r2SCAN+rVV10 gives the reaction Al* + 3 F* + 3 H(Me2amd)(g) → Al vacancy + Al(Me2amd)3(g) + 3 HF(g) (Me2amd = N,N'-dimethylacetamidinate) at a top Al atom (originally bonded to 3 F and 3 O) on fluorinated α-Al2O3(0001), with 10.2 F per nm² (in a rebuilt form of the surface, 1.37 nm² cell) (remark: this method missed its lab check on which materials etch; the surface has many rebuilt forms, and lower ones may exist) an overall reaction energy, normalised to the number of atoms removed of 5.74 eV.
RPBE//rev-vdW-DF2 gives the reaction WO2Cl2* + Si(CH3)3* → WO2Cl* + SiCl(CH3)3* on W(110) (remark: this method puts whole depositions too far uphill; a pose with a barely broken bond is lower) a reaction energy at infinite separation of the adsorbed species of 0.16 eV.
DD-PBE0 on HSE06 geometries predicts that a fluorine substitutional on oxygen paired with an yttrium substitutional on hafnium (F_O–Y_Hf) in zircon-type hafnium silicate (charge +1, spin 1/2, about Cs symmetry, nucleus: F with 1 Si at 1.66 Å, 1 Y at 2.30 Å and 1 Hf at 2.51 Å, part of the defect, 4.33 Å from the atom with the most spin) has an isotropic part of the fluorine-19 hyperfine coupling of -0.44 MHz, a ¹⁹F axial hyperfine parameter (A∥ − a_iso)/2 of 0.81 MHz and a Voronoi spin population of the atom of 0.000 electrons.
harmonic transition-state theory on r2SCAN+rVV10//rev-vdW-DF2 gives the elementary step MoI4* + H* → MoI3* + HI* on hexagonal MoSi2(10-11) with Si termination (remark: the same calculation in rev-vdW-DF2 missed its lab check on barriers; the surface itself rearranges; the path's real top is probably higher; only an estimate, as no saddle converged; further bonds break past the saddle) a log10(k_f/s⁻¹) at 200 °C, per site at unit coverages of 0.2, a log10(k_f/s⁻¹) at 300 °C, per site at unit coverages of 2.6, a log10(k_f/s⁻¹) at 400 °C, per site at unit coverages of 4.3 and a lg(k_rev/s⁻¹) at 300 °C, site-normalised, unit coverages of 12.0.